Simulation summary

We ran DFT (r2SCAN) on ordered Zr$_{3}$In$_{0.25}$Al$_{0.75}$ in P4/mmm and found that its avg. Bader vol. (Zr) is 19.9 Å^3, its avg. Bader vol. (In) is 28.3 Å^3 and its avg. Bader vol. (Al) is 24.5 Å^3.
We ran DFT (r2SCAN) on YScZn17 in R3m and found that its avg. Bader vol. (Y) is 16.2 Å^3, its avg. Bader vol. (Sc) is 13.0 Å^3 and its avg. Bader vol. (Zn) is 15.2 Å^3.
We ran r²SCAN+rVV10 on Gd4SiCl6 in Pbam and found that its avg. Bader vol. (Gd) is 18.3 Å^3, its avg. Bader vol. (Si) is 30.9 Å^3 and its avg. Bader vol. (Cl) is 32.3 Å^3.
When NdFeSi$_{2}$ in Cmcm is calculated with DFT (r2SCAN), the avg. Bader vol. (Nd) is 19.1 Å^3, the avg. Bader vol. (Fe) is 13.8 Å^3 and the avg. Bader vol. (Si) is 19.1 Å^3.